DFT results

Within RPBE, tetragonal Pd15 Pt1 Sn4 (115) [P4/mmm, No. 123] is found to have an E_ad of H using RPBE of -0.47 eV, an E_ad of S using RPBE of -1.392 eV and a RPBE adsorption energy difference E_ads(H) − E_ads(S) of 0.92 eV.

Within RPBE, the (111) surface of Pd5Si2 [C2/c] is found to have an E_ad of H using RPBE of -0.17 eV, a ΔE_OH* (RPBE) of -0.07 eV and an E_ads(H) − E_ads(OH) (RPBE) of -0.09 eV.

Within RPBE, the (301) surface of FeCo4Ni4 [I4/mmm] is found to have an E_ad of H using RPBE of -0.41 eV, an E_ad of O using RPBE of -0.11 eV and a RPBE adsorption energy difference E_ads(H) − E_ads(O) of -0.30 eV.

The (0001) surface of NdDy3 [P63/mmc] was studied in RPBE, where its E_ad of H using RPBE equals -0.85 eV.